Formula  Space group  System  Method  Remark  Result
GeSc2Te4  -  sheet  PBEsol  -  average nearest-neighbor distance ⟨dNN⟩ 2.827 Å; height difference Δz between the highest and lowest atoms 10.75 Å; cell length a 4.028 Å; average of the 6 shortest interatomic distances from the Sc site 2.902 Å
PbZrNAs  P3m1  on the lattice of PbVNAs  rev-vdW-DF2  -  average nearest-neighbor distance ⟨dNN⟩ 2.272 Å; average of the 3 shortest interatomic distances from the Zr site 2.009 Å
hexagonal VMoS2Se2  P-6m2, no. 187  +2.4% biaxial strain in the (0001) plane, other dimensions held  PBE+D3(BJ)  -  average nearest-neighbor distance ⟨dNN⟩ 2.457 Å; minimum first-shell distance around V 2.481 Å; d_max from V to its first coordination shell 2.481 Å
SiO2  I-4  -  PBE  doubtful  average nearest-neighbor distance ⟨dNN⟩ 1.622 Å
tetragonal Fe2In2CSe  P4mm, no. 99  +1.6% biaxial strain in the (001) plane, other dimensions held  PBEsol  -  average nearest-neighbor distance ⟨dNN⟩ 2.342 Å; minimum first-shell distance around In 2.815 Å; d_max from In to its first coordination shell 3.726 Å
orthorhombic Ta3CN2  Pmm2, no. 25  -2.4% uniaxial strain along [100], other dimensions held  PBEsol  -  average nearest-neighbor distance ⟨dNN⟩ 2.078 Å; minimum first-shell distance around N 2.034 Å; d_max from N to its first coordination shell 2.155 Å
trigonal Bi2Mg2Sr  P-3m1, no. 164  on the lattice of CaMg2Bi2  r2SCAN  -  average nearest-neighbor distance ⟨dNN⟩ 2.986 Å; average of the 6 shortest interatomic distances from the Sr site 3.356 Å
MoZrS4  -  sheet, on the lattice of HfZrS4  PBEsol  -  average nearest-neighbor distance ⟨dNN⟩ 2.478 Å; height difference Δz between the highest and lowest atoms 2.850 Å; average of the 6 shortest interatomic distances from the Mo site 2.462 Å
monoclinic ordered W0.5Mo0.5S2  Cc, no. 9  on the lattice of WMoSe4  rev-vdW-DF2  -  average nearest-neighbor distance ⟨dNN⟩ 2.443 Å; average of the 3 shortest interatomic distances from the S site 2.448 Å
AsSbSeTe2  -  sheet  PBE  -  average nearest-neighbor distance ⟨dNN⟩ 2.845 Å; height difference Δz between the highest and lowest atoms 7.312 Å; cell length a 4.109 Å; lattice constant b 7.141 Å; average of the 6 shortest interatomic distances from the As site 2.888 Å
rhombohedral ordered SnS1.75Se0.25  R3m, no. 160  -2.4% biaxial strain in the (10-10) plane, other dimensions held  LDA  -  average nearest-neighbor distance ⟨dNN⟩ 2.547 Å; minimum first-shell distance around S 2.530 Å; d_max from S to its first coordination shell 2.561 Å
Hf2S3Se  -  sheet  PBEsol  -  average nearest-neighbor distance ⟨dNN⟩ 2.543 Å; height difference Δz between the highest and lowest atoms 3.054 Å; cell length a 3.619 Å; lattice constant b 6.265 Å; average of the 6 shortest interatomic distances from the Hf site 2.559 Å
ordered ZrSe1.5S1.5  -  2D slab, -2% biaxial strain in its plane  LDA  -  average nearest-neighbor distance ⟨dNN⟩ 2.405 Å; height difference Δz between the highest and lowest atoms 6.326 Å; minimum first-shell distance around Se 2.265 Å; d_max from Se to its first coordination shell 2.742 Å
monoclinic ordered Cs0.2K0.8  C2/m, no. 12  on the lattice of CsRb4  LDA  -  average nearest-neighbor distance ⟨dNN⟩ 4.550 Å; average of the 14 shortest interatomic distances from the K site 5.023 Å
orthorhombic MoW2Si6  C222, no. 21  +1% uniaxial strain along [001], other dimensions held  PBE  -  average nearest-neighbor distance ⟨dNN⟩ 2.591 Å; minimum first-shell distance around Mo 2.600 Å; d_max from Mo to its first coordination shell 2.695 Å
rhombohedral BiLiO3  R-3, no. 148  on the lattice of LiNbO3  PBEsol  -  average nearest-neighbor distance ⟨dNN⟩ 2.000 Å; average of the 6 shortest interatomic distances from the Bi site 2.099 Å
ZnSiAs2  I-42d  on the lattice of CdSiAs2  PBEsol  -  average nearest-neighbor distance ⟨dNN⟩ 2.468 Å; average of the 4 shortest interatomic distances from the Zn site 2.544 Å
AlB2-type YSi2  -  on the lattice of YGa2  PBEsol  -  average nearest-neighbor distance ⟨dNN⟩ 2.648 Å
Co4Hf4Si7  I4/mmm  +3% biaxial strain in the (001) plane, other dimensions held  PBE  -  average nearest-neighbor distance ⟨dNN⟩ 2.529 Å; minimum first-shell distance around Si 2.413 Å; d_max from Si to its first coordination shell 2.900 Å
tetragonal NbZrCN  P4mm, no. 99  +3% uniaxial strain along [001], other dimensions held  PBE  -  average nearest-neighbor distance ⟨dNN⟩ 2.271 Å; minimum first-shell distance around Nb 2.240 Å; d_max from Nb to its first coordination shell 2.462 Å
Mg3Bi  Pm-3m  on the lattice of Mg3Sb  r2SCAN  -  average nearest-neighbor distance ⟨dNN⟩ 3.162 Å; average of the 12 shortest interatomic distances from the Bi site 3.162 Å
tetragonal AlSc2N3  I4/mmm, no. 139  +2.4% biaxial strain in the (110) plane, other dimensions held  PBE  -  average nearest-neighbor distance ⟨dNN⟩ 2.139 Å; minimum first-shell distance around Al 2.122 Å; d_max from Al to its first coordination shell 2.263 Å
rhombohedral ScIn3O6  R3, no. 146  on the lattice of In3AlO6  PBE  -  average nearest-neighbor distance ⟨dNN⟩ 2.071 Å; average of the 6 shortest interatomic distances from the Sc site 2.098 Å
colquiriite AlCaLiF6  -  +2% biaxial strain in the (0001) plane, other dimensions held  PBE  -  average nearest-neighbor distance ⟨dNN⟩ 1.923 Å; minimum first-shell distance around F 1.842 Å; d_max from F to its first coordination shell 2.081 Å